{"compound": "La4SnSe3", "space_group": "I4/mmm", "system": "+1.6% uniaxial strain along [100]", "method": "r²SCAN", "N(E) within ~0.2 eV of E_F [states/eV per atom]": 0.445, "strain energy [meV per atom]": 3.448, "uniaxial normal stress (compression negative) [GPa]": 2.175}
{"compound": "Mg4SeTe3", "space_group": "No. 160", "method": "r²SCAN", "enthalpy of formation [eV atom⁻¹]": -1.14}
{"compound": "CaPb2WO6", "space_group": "No. 12", "method": "HSEsol", "volume [Å³ per atom]": 13.8}
{"compound": "VHf2S3Se3", "space_group": "No. 156", "method": "rVV10", "mass density [g/cm³]": 6.010, "average nearest-neighbor distance ⟨d_NN⟩ [Å]": 2.574, "unit-cell edge length a [Å]": 3.633, "unit-cell parameter c [Å]": 17.91, "average distance from the Hf site to its 6 nearest neighbors [Å]": 2.589}
{"compound": "SrGeF6", "space_group": "No. 166", "method": "r²SCAN", "enthalpy of formation [eV atom⁻¹]": -3.33}
{"compound": "WGa2", "space_group": "No. 166", "method": "r2SCAN+SOC", "volume [Å³ per atom]": 16.5}
{"compound": "Cd2STe", "space_group": "R3m", "method": "PET-OMAD-S (machine-learned potential)", "remark": "without LO-TO splitting", "highest phonon wavenumber at q = 0 (without LO–TO splitting) [cm-1]": 283}
{"compound": "MgYSn2", "space_group": "P4/mmm", "method": "SCAN", "volume [Å³ per atom]": 24.4}